Calculated properties

| compound | space group | system | method | remark | result |
|---|---|---|---|---|---|
| Ni2GaO4 | Fd-3m | Ga/Ni site exchange, charge: 0 | r2SCAN+U | - | E_f (close antisite pair) 0.26 eV |
| wurtzite AlN | - | complex formed by a substitutional Be impurity at the Al site and a substitutional Ge impurity at the Al site | r2SCAN meta-GGA | - | charge-state transition level (1+/0) referenced to the VBM -0.03 eV; charge-state transition level (0/2-) referenced to the VBM 4.59 eV |
| (1 1 0) La6Mg23Sb surface | Fm-3m | terminated by half a layer of Mg, with 2 La beneath and, on the other side, terminated by half a layer of Mg, with La2Mg11Sb beneath | r2SCAN meta-GGA | - | avg. surface energy γs 0.92 J/m²; mean direction-averaged surface stress (tensile positive) 0.5 N/m |
| (1 0 -1) TaS4 surface | C2/c | S-terminated, with 2 S and S beneath | r2SCAN+rVV10 | - | γ_surf 0.18 J/m² |
| Sr(NO3)2 | Pa-3 | substitutional F impurity at the O site | r2SCAN with HSE06 band edges | - | charge-state transition level (0/1-) referenced to the VBM 3.61 eV; charge-state transition level (0/1-) under the CBM 2.27 eV |
| (10-11) NaInO2 surface | R-3m | terminated by half a layer of Na, with O beneath, from the bulk band edges | r2SCAN meta-GGA | - | valence band maximum below the vacuum level 5.24 eV |
| scheelite-type ScVO4 | I41/a | Si on V's site | r2SCAN with HSE06 band edges | - | 0–0 transition energy for electron capture starting from charge state 0 3.11 eV; relaxation energy E_rel (electron capture, initial charge 0) 1.04 eV; average phonon energy for electron capture in charge state 0 61 meV; lower bound on the HR factor for electron capture at charge 0 16.9; classical barrier height Eb for radiationless electron capture at defect charge 0 1.03 eV; luminescence band maximum for radiative capture of an electron by the defect with charge 0 2.07 eV |
| hexacelsian (BaAl2Si2O8) | P-3 | (10-10) surface plane, terminated by half a layer of BaO2, with AlSiO beneath, from the bulk band edges | r2SCAN meta-GGA | - | valence band maximum below the vacuum level 7.88 eV |
| RbCdCl3 | Pnma | electron trapped by its own lattice distortion | r2SCAN+rVV10 | - | self-trapping energy EST 0.42 eV; level position below the CBM 1.85 eV; strain energy of the distorted lattice 1.43 eV; migration barrier 0.42 eV |
| GeSi3O8 | P3221 | Ho on Ge's site | r2SCAN with HSE06 band edges | - | unpaired electron count excluding 4f shells at charge +3 2 |
| InAl3Sb4 | P-43m | In vacancy, in the growth that favours it most | r2SCAN+rVV10 with HSE06 band edges | further charges may be stable | E_form (EF at midgap) 2.20 eV |
| Ga3AlP4 | P-43m | P antisite on the Ga site | r2SCAN with HSE06 band edges | - | emission FWHM at 300 K for electron capture in charge state +2 0.28 eV |
| LiZn(CO3)(OH) | Pmn21 | O vacancy, site 2a at 0 0.53 0.94 | r2SCAN with HSE06 band edges | further charges may be stable | charge-state transition level (2+/0) referenced to the VBM 1.81 eV; charge-state transition level (2+/0) under the CBM 4.11 eV |
| AgZnPS4 | Pna21 | substitutional Sr impurity at the Ag site | r2SCAN with HSE06 band edges | - | emission FWHM at 300 K for hole capture in charge state -1 0.46 eV |
| β-Li3TaO4 | C2/c | substitutional Mg impurity at the Li site, site 8f at 0.04 0.1 0.13 | r2SCAN with HSE06 band edges | further charges may be stable | emission FWHM at 300 K for hole capture in charge state 0 0.78 eV |
| (1 1 0) Ag3InGa2Se6 surface | I-4 | Se-terminated, with Ag3Ga3Se4 beneath, from the bulk band edges | r2SCAN+rVV10 | - | CBM depth below vacuum 5.00 eV |